{"formula": "orthorhombic Pca2₁ ZrO2", "case": "(101) film, ε_biax = 0%, homogeneous ferroelectric switching, layer-swapping path (polar to spacer, spacer to polar)", "xc": "r2SCAN+rVV10", "remark": "another path to the same state is lower", "volume per cation at the transition state [Å3]": 35.81, "theoretical E_gap (at the transition state) [eV]": 4.93}
{"formula": "Eu-doped polar orthorhombic ZrO2 (Pca2₁) with Eu on 6.25% of cation sites and charge-compensating vacancies on 1.56% of O sites", "case": "relaxed lattice parameters and positions (zero stress), one Zr30Eu2O63 SQS, no configurational averaging", "xc": "r2SCAN+rVV10", "volume per cation site [Å3]": 34.43, "average anion off-centring along the polar direction, relative to the fluorite sites [Å]": 0.259}